Within r2SCAN+rVV10 on rev-vdW-DF2 geometries, an ordered monolayer of the carboxylic acid C7H5F9O2 (R-COOH → RCOO* + ½ H2, R = 1H,1H,2H,2H-perfluorohexyl) on pristine (110) facet of W (2.83 molecules per nm², 1 per cell) (remark: not checked against measurements; a carboxylate has bent over, and binds through its carbon too) is found to have an average reaction energy per adsorbate (uncoated surface and gas as reference, negative = favourable) of -2.79 eV.
Within r2SCAN+rVV10, Pca2₁ ZrO2 with Y on 6.25% and V on 6.25% of the cation sites (stress-free, one quasi-random Zr28Y2V2O64 cell, uniform polarization reversal with the polar and spacer layers swapping roles) is found to have a mean anion displacement relative to the cations of 0.451 angstrom and an average effective charge carried by an anion during switching of -1.96 e.
Within LC-ωPBE-D3(BJ)/SMD//B3LYP-D4, the aqueous cleavage of the Hf-O bond of Hf(OH)3-OY(OH)2(H2O) (a cluster model of doped or mixed HfO2) by acid hydrolysis with H3O⁺ (3 further explicit waters, etchant at 1 mol/L, hydrolysis) (remark: this method missed its lab check; includes the metal's uptake of water; the metal may hold too few waters; forms with a further bridge, which can be much lower, were left out) is found to have a Gibbs free energy of the reactant complex relative to the separated reactants at 25 °C of -149.5 kJ/mol.
The reaction OH* + NH3 → NH2* + H2O (surface group's replacement) on hydroxylated (110) face of rutile SnO2 with 4.7 terminal OH and 4.7 bridging OH per nm² (1.29 nm² cell) was studied in transition-state theory on r2SCAN+rVV10 (remark: not checked against measurements; sensitive to the slab's thickness), where its log10 of the gas-surface reaction rate in s⁻¹ per free site at a reactant gas pressure of 1 Torr and 100 °C equals -21.0, its log10 of the gas-surface reaction rate in s⁻¹ per free site at a reactant gas pressure of 1 Torr and 200 °C equals -16.2, its log10 of the gas-surface reaction rate in s⁻¹ per free site at a reactant gas pressure of 1 Torr and 300 °C equals -13.0, its log10 of the gas-surface reaction rate in s⁻¹ per free site at a reactant gas pressure of 1 Torr and 400 °C equals -10.8, its log10 of the rate constant in s⁻¹ from the adsorbed state at 100 °C equals -17.5 and its log10 of the rate constant in s⁻¹ from the adsorbed state at 200 °C equals -11.2.
An O atom (bonded to 2 Ga and 1 Zn; 3.11 Å from the defect) at an O vacancy holding two H (charge +2; as one H on metal and a hydroxyl; the missing O was bonded to 2 In and 2 Zn; nearest metals In at 2.1 Å, In at 2.2 Å, Zn at 2.6 Å, Zn at 3.1 Å and Zn at 3.2 Å) in non-crystalline In–Ga–Zn oxide with [In]:[Ga]:[Zn] = 2:1:3 was studied in HSE06 on r2SCAN geometries (remark: such values missed their lab check; a learned potential made the glass), where its oxygen-17 quadrupolar coupling C_Q equals 5.31 MHz.
Within r2SCAN+rVV10//rev-vdW-DF2, the reaction chd* → cyclo[CH2CHCHCHCHCH]* + H* on Mo(110) precovered with 10.7 CO per nm² (1.12 nm² cell, chd: 1,3-cyclohexadiene) (remark: the same calculation in rev-vdW-DF2 missed its lab check on clean surfaces' barriers; any barrier to entering the layer is left out; the top lies below the separated reactants or products) is found to have a transition-state energy referenced to the vapor-phase reactant of -0.63 eV.
A C atom (bonded to H and 2 C) of intact adsorbed acetylacetone (enol) on bare Si(111), with adatoms and rest atoms (2×2) (coverage 0.65 per nm²) was studied in HSE06 ΔSCF on r2SCAN+rVV10 geometries (remark: not checked against measurements; the real surface's full reconstruction is left out; at best metastable, as a reacted form is lower), where its C 1s binding energy shift relative to C bonded to H and 2 C in gas-phase acetylacetone equals -1.22 eV.
a single Au adatom at a close-packed step of Ag(100) was studied in transition-state theory on r2SCAN+rVV10 (remark: this method missed its lab check on barriers; the prefactor is assumed, and may be tenfold off), where its Γex per path for step descent at 25 °C equals 7500 s⁻¹, its Γex per path for step descent at 100 °C equals 370000 s⁻¹, its Γex per path for step descent at 250 °C equals 3.1e+07 s⁻¹ and its Γex per path for step descent at 400 °C equals 3.6e+08 s⁻¹.
Within PBEsol + Landauer transport, the hcp Ru (20-21)[1-210] symmetrical tilt grain boundary containing Ag (substituting for Ru, 4.18 solute atoms per nm²) (remark: the same calculation in r2SCAN missed its lab check on pure metals' clean boundaries; may not be converged) is found to have a solute-induced increase in specific grain boundary resistance of 0.236 fΩ m², an area-normalized resistance of 0.708 fΩ m², a R̄ of 51.4 % and an areal Landauer conductance of 0.7265 ×10¹⁵ S/m².
Within LC-ωPBE-D3(BJ)/SMD//B3LYP-D4, OH⁻ attack on an In(OH)2(H2O)-AsH2 cluster representing InAs with In–As bond rupture in aqueous medium (4 further explicit waters, etchant at 1 mol/L, hydrolysis) (remark: this method missed its lab check; the change with temperature is unreliable; the metal has fewer neighbors than in many solids, so may react far more easily than its film; the metal may hold too few waters; ωB97M-V's barriers on metals are below measured ones) is found to have a log10 of the pseudo-first-order Eyring rate constant per bond in s⁻¹ at 80 °C and 1 mol/L etchant of -2.8.
A Fe interstitial defect in wurtzite indium(III) nitride (P6_3mc, No. 186) (charge +2, 4 unpaired electrons, no free-carrier scattering, 1e20 defects/cm³, averaged over directions) was studied in r2SCAN + T-matrix and Boltzmann transport (remark: this method missed its lab check on dopants that give free carriers; the defect's scattering is probably a little low; leaves out scattering by the defect's spin or reorientation), where its lattice thermal conductivity at room temperature with defect scattering from force-constant changes only (defect mass neglected) equals 54.4 W/(m K).
A defect pair of substitutional Be on the Al site and a H interstitial defect in wurtzite aluminum nitride (P6_3mc, No. 186) (in its lowest form at each charge) was studied in DD-r2SCAN (remark: not checked against measurements), where its algebraically smallest eigenvalue of Pij, the elastic dipole tensor, in the 0 charge state (positive if the crystal expands) equals -3.5 eV, its second-largest principal component of the elastic dipole tensor for charge state 0 (positive if the defect expands the lattice) equals -3.5 eV and its P1 in the 0 charge state (elastic dipole principal values ordered P1 ≥ P2 ≥ P3, positive for dilatation of the crystal) equals 6.0 eV.
The etch step *PH2 + *PH → *P + PH3(g) (PH3 forming from PH2 and a neighbouring PH; once the site has reacted with 3 HBr) on bare GaP(110) (1.25 nm² cell) was studied in r2SCAN+rVV10 (remark: not checked against measurements; the initial surface may have a lower form; the product's form varies between like surfaces), where its reaction energy E_rxn with the separated products as the final state equals 2.20 eV and its energy change to the adsorbed products prior to desorption equals 1.19 eV.
Within harmonic transition-state theory on r2SCAN+rVV10//rev-vdW-DF2, Al(CH3)ClI* dissociating to Al(CH3)I* + Cl* on Al/Cu-terminated η2-CuAl(001) (b < c < a) (remark: the same calculation in rev-vdW-DF2 missed its lab check on barriers) is found to have a log10(k1/s⁻¹), forward step, T = 200 °C of 7.6, a log10(k1/s⁻¹), forward step, T = 300 °C of 8.6, a log10(k1/s⁻¹), forward step, T = 400 °C of 9.2, a base-10 logarithm of the per-site reverse rate constant in s⁻¹ at 300 °C and unit coverages of 11.1 and a log10 of the reactive uptake coefficient per gas-surface collision at T = 300 °C of 0.0.
Within HSE06, a defect pair of substitutional Ca on the Ga site and substitutional Mn on the Ga site in wurtzite gallium(III) nitride (P6_3mc, No. 186) (charge -1, spin 2, about Cs symmetry, nucleus: Ga with 4 N at 1.91 to 1.97 Å, 3.22 Å from the atom with the most spin, mean of 2 alike) is found to have a Voronoi spin population of the atom of 0.013 electrons, a site-projected net spin of s character (PAW sphere) of 0.005 electrons and a spin-up minus spin-down p occupation in the atom's PAW sphere of 0.010 electrons.
Within r2SCAN, a N interstitial defect in zincblende zinc sulphide (F-43m, No. 216) (in the lowest form on its migration path) (remark: a rival form or path lies close; not checked against measurements) is found to have a relaxation volume for q = -1, EF at the VBM of 11.3 Å^3 and a relaxation volume ΔV_rel of the -1 charge state, Fermi energy at the conduction band edge of 1.9 Å^3.
An O atom (bonded to 2 In, 1 Ga and 1 Zn; 2.95 Å from the defect) at an O vacancy holding one H (charge -1; as H on metal; the missing O was bonded to 2 In and 1 Ga; nearest metals Ga at 1.9 Å, In at 2.3 Å, In at 2.3 Å, In at 3.3 Å and In at 3.5 Å) in non-crystalline In–Ga–Zn oxide with [In]:[Ga]:[Zn] = 3:2:1 was studied in LAK on r2SCAN geometries (remark: such values missed their lab check; a learned potential made the glass; it may ionize in a larger cell; metals trap two of the electrons, and in HSE06 such forms are almost never as stable as charge +1), where its oxygen-17 quadrupolar coupling C_Q equals 2.86 MHz.
Within HSE06, Ga on Al's site next to Mg on Al's site in alpha-Al2O3 (R-3c) (charge 0, spin 1/2, about C1 symmetry, nucleus: Al with 6 O at 1.83 to 2.00 Å, 1.95 Å from the atom with the most spin) is found to have a ²⁷Al quadrupolar coupling constant of 3.67 MHz, an asymmetry parameter η of 0.58, a Voronoi spin population of the atom of -0.006 electrons, a site-projected net spin of s character (PAW sphere) of -0.002 electrons, a spin-up minus spin-down p occupation in the atom's PAW sphere of -0.003 electrons and an integrated d spin density inside the atomic PAW sphere of -0.002 electrons.
Within r2SCAN, α-In2Se3-prototype monolayer GaInSe2Te (top to bottom Se-In-Te-Ga-Se) (the polar form is the one with its fourfold metal below, uniform polarization reversal at fixed lattice) (remark: not checked against measurements; rough, as the gap is nearly or fully closed; the gap closes away from the polar form, so it's sensitive to the k-mesh) is found to have an energy barrier to reverse the polar form of 299.43 meV per 5-atom cell and a polarization switching barrier from the reversed state back to the polar state of 3.01 meV per 5-atom cell.
an untwisted (0°) GaS bilayer with AbbA BccB interlayer registry (at +4% biaxial strain, sites lettered from the bottom, anions in capitals) was studied in rev-vdW-DF2 with spin-orbit coupling (remark: not checked against measurements), where its avg. ESP at upper-layer atoms minus avg. ESP at lower-layer atoms equals -1.3 mV.
Within HSE06, an Al interstitial defect in disilicon dinitride oxide (Cmc2_1, No. 36) (in the lowest form on its migration path) (remark: not checked against measurements) is found to have a relaxation volume for q = +3, EF at the VBM of -23.9 Å^3 and a relaxation volume ΔV_rel of the +3 charge state, Fermi energy at the conduction band edge of 3.9 Å^3.
Within binary-encounter-Bethe (BEB) theory on G0W0 levels//ωB97X-D3(BJ), gaseous MgI2 (name: magnesium diiodide) (remark: not checked against measurements) is found to have an electron impact energy at maximum σ_ion of 50 eV.
Within HSE06 on r2SCAN geometries, an O atom (bonded to 2 Ga and 1 Zn; 2.63 Å from the defect) (the lower in coupling of 2 such) at an O vacancy with one H 3.7 Å away (charge -1; as H on metal; the missing O was bonded to 2 Ga and 1 Zn; the metals nearest to the vacant site are Zn at 1.4 Å, In at 1.9 Å, Zn at 2.3 Å, Ga at 3.0 Å and Zn at 3.3 Å) in non-crystalline In–Ga–Zn oxide with [In]:[Ga]:[Zn] = 1:1:2 (remark: such values missed their lab check; a learned potential made the glass; metals trap two of the electrons, and in HSE06 such forms are almost never as stable as charge +1) is found to have an oxygen-17 quadrupolar coupling C_Q of 5.09 MHz.
An N atom (bonded to 2 C and Ta; N-C 1.45 Å, N-Ta 1.94 Å; one of 2 alike) of intact adsorbed Ta(NMe2)5 on bare NiSi(010), in the setting Pnma, whose b is the shortest axis (coverage 0.44 per nm²) was studied in PBEsol ΔSCF on r2SCAN+rVV10 geometries (remark: not checked against measurements; the thin slab distorts; the surface is metastable, as it has a lower form; at best metastable, as a reacted form is lower; a charge-transfer final state, so the main line may lie higher), where its core-level N 1s binding-energy shift (relative to N bonded to 2 C and Ta in gaseous Ta(NMe2)5, a mean over 5 such atoms, after adding the adsorbate-free surface's work function) equals 1.09 eV.
Within HSE06, near-interface H interstitial in HfO2/Si(001) (0.7 Å into the amorphous HfO2 from interface 1, the upper (001) face of Si against HfO2, bonded to 1 O at charge +1, bonded to 1 Hf + 1 Si at charge -1) (remark: one site in one model; a metastable level; its rebonding leaves an atom further out short of a bond; this method missed its lab check) is found to have a (0/-1) charge transition level above the Si VBM of 0.05 eV, an EC − Et (0/-1, Si) of 1.08 eV, a (0/-1) charge transition level above the VBM of amorphous HfO2 of 2.24 eV and a CTL (0/-1) depth below the a-HfO2 CBM of 3.31 eV.
the migration of the cyclic ligand from Ru(cyclo[CCHCHCHCH])* onto the Al/Ru-terminated RuAl(110) surface, leaving a bare Ru adatom was studied in optB88-vdW//rev-vdW-DF2 (remark: this method puts whole depositions too far uphill; an adsorbate's ring lies on the surface, and has nearly left its metal), where its reaction energy at infinite separation of the adsorbed species equals 0.97 eV.
Within transition-state theory on RPBE with PBEsol's prefactor, a single Pd adatom at a B-type step on Pd(111) (remark: the same calculation in r2SCAN+rVV10 missed its lab check on barriers; the slab's magnetism may be an artefact) is found to have a per-path rate constant for hopping along the foot of the step at 25 °C of 430000 s⁻¹, a per-path rate constant for hopping along the foot of the step at 100 °C of 9.5e+06 s⁻¹, a per-path rate constant for hopping along the foot of the step at 250 °C of 3.2e+08 s⁻¹ and a per-path rate constant for hopping along the foot of the step at 400 °C of 2.3e+09 s⁻¹.
one Ta atom on free-standing monolayer 1H-MoS2 with one S vacancy in the upper face, at 6% biaxial tension was studied in r2SCAN+rVV10 (remark: not checked against measurements), where its activation energy for passing through the sheet from above, starting from the landing site equals 1.29 eV and its permeation barrier through the sheet from the lower side, relative to the adsorption site where the atom lands equals 1.29 eV.
Substitutional Te on the P site in zincblende boron phosphide (in the growth that favours it most, with chemical potentials relative to the elements of 0 eV for Te and -0.7 eV for P) was studied in r2SCAN with HSE06 band edges + a hydrogenic model with r2SCAN's band mass (remark: not checked against measurements), where its charge-state 0 formation energy (EF at the VB maximum) equals 3.53 eV.
The reaction Hf(OCH3)* + F* + CH3OH(g) → Hf(OCH3)2* + HF(g) at a top Hf atom (originally bonded to 6 F) on (-111) HfF4 surface (1.78 nm² cell) was studied in RPBE//r2SCAN+rVV10 (remark: not checked against measurements; a state may be metastable), where its reaction energy of the ligand's uptake equals 0.64 eV.
An O atom (bonded to 1 In, 1 Ga and 2 Zn; 3.34 Å from the defect) at interstitial H (charge +1; as a hydroxyl; nearest metals In at 2.5 Å, Zn at 2.5 Å, Zn at 2.5 Å, Ga at 2.8 Å and Zn at 3.1 Å) in InGaZnO4 with an amorphous structure was studied in LAK on r2SCAN geometries (remark: such values missed their lab check; a learned potential made the glass), where its oxygen-17 quadrupolar coupling C_Q equals 2.58 MHz.
cyclo[CH2CH2CH2CH2CH2]* → cyclo[CH2CH2CH2CH2CH]* + H* on Co/Si-terminated CoSi2(110) was studied in harmonic transition-state theory on rev-vdW-DF2 (remark: this method missed its lab check on barriers), where its log10(k1/s⁻¹), forward step, T = 200 °C equals 2.8, its log10(k1/s⁻¹), forward step, T = 300 °C equals 4.4, its log10(k1/s⁻¹), forward step, T = 400 °C equals 5.6, its base-10 logarithm of the per-site reverse rate constant in s⁻¹ at 300 °C and unit coverages equals 5.8 and its log10 of the reactive uptake coefficient per gas-surface collision at T = 300 °C equals -7.1.